r2SCAN meta-GGA gives Mn3As2 (C2/m) an electrons per atom (filled shells, Mn 3d) of 5.5, a band centre from the Fermi level (filled shells, Mn 3d) of -3.51 eV, an electrons per atom (filled shells, As 4s) of 1.7, a band centre from the Fermi level (filled shells, As 4s) of -11.70 eV, an electrons per atom (filled shells, As 4p) of 4.3 and a band centre from the Fermi level (filled shells, As 4p) of -3.77 eV.